Calculated properties

B2TaV (space group No. 166) by PET-OMat-S (machine-learned potential) (remark: without LO-TO splitting) => highest Γ-point phonon frequency 675 1/cm
ORbTl (space group No. 129) by GGA-PBEsol (remark: without LO-TO splitting) => highest Γ-point phonon frequency 542 1/cm
Co3Cu2Ni3 (space group No. 115) by EAM (force field) (remark: without LO-TO splitting) => highest Γ-point phonon frequency 310 1/cm
SrTaTe3 (space group P63/mmc) by PET-OMat-S (machine-learned potential) (remark: without LO-TO splitting) => highest Γ-point phonon frequency 166 1/cm
BiSbSeTe2 (space group No. 160) by PBEsol+D3(BJ) (remark: without LO-TO splitting) => highest Γ-point phonon frequency 176 1/cm
half-Heusler BiPtY, under uniaxial strain of +2% in the [111] direction, other dimensions fixed by PET-MAD-S 1.6+D3(BJ) (machine-learned potential) (remark: without LO-TO splitting) => highest Γ-point phonon frequency 156 1/cm
AlO3Sc (space group No. 161) by LDA (remark: without LO-TO splitting) => highest Γ-point phonon frequency 715 1/cm
Al2LaO6Y (space group No. 123) by r²SCAN (remark: without LO-TO splitting) => highest Γ-point phonon frequency 803 1/cm